DFT-PBEsol run on monoclinic Fe₅Co₃NiPd (space group Cm, #8), under uniaxial strain of +0.75% in the [010] direction finished: maximum distance from Pd to its first-shell neighbors = 2.850 Å, average transverse strain = -0.249 %
DFT-PBEsol run on orthorhombic MnFe₂PdNi₂ (space group Pmmm, #47), at 1.5 GPa finished: maximum distance from Pd to its first-shell neighbors = 2.594 Å, volume strain εV = -0.811 %
DFT-r2SCAN run on SrPd2In (space group Pmma), +1% biaxial strain in the (001) plane finished: maximum distance from Pd to its first-shell neighbors = 3.470 Å, (001) out-of-plane strain = -0.782 %
DFT-r2SCAN run on orthorhombic NiPd₄In (space group Cmmm, #65), at 1.5 GPa finished: maximum distance from Pd to its first-shell neighbors = 2.824 Å, volume strain εV = -0.888 %
r2SCAN+D3(BJ) run on monoclinic Pt₅PdS₁₂ (space group C2/m, #12), under uniaxial strain of -0.8% in the [100] direction finished: maximum distance from Pd to its first-shell neighbors = 2.388 Å, average transverse strain = 0.281 %
DFT-PBEsol run on CaCePd2As2 (space group Pmma), -1.6% uniaxial strain along [001] finished: maximum distance from Pd to its first-shell neighbors = 2.486 Å, average transverse strain = 0.674 %
DFT-r2SCAN run on orthorhombic Mg₂PtPd₃ (space group Cmmm, #65) finished: maximum distance from Pd to its first-shell neighbors = 2.883 Å
DFT-r2SCAN run on orthorhombic Ag₃Pd₃InSb (space group Imm2, #44), biaxially strained by -2.4% in the (010) plane finished: maximum distance from Pd to its first-shell neighbors = 3.394 Å, (010) out-of-plane strain = 2.502 %